Computed values

* (101) surface of α-cristobalite SiO2 with 4.9 Q³ silanols/nm², band of the antisymmetric deformation of CH3 bonded to C (2 modes per cell) at the reacting site before the step O-Ru(EtCp)* + N2H4 → O-Ru(NHNH2)* + EtCpH (earlier: Ru(EtCp)(dmpd) binds at O-H and loses dmpd as Hdmpd; dmpd = 2,4-dimethylpentadienyl), 1.6 nm² per periodic cell: PBEsol (remark: not checked against measurements; another conformer than in r2SCAN+rVV10) IR intensity per cell with the field normal to the surface 6.0 km/mol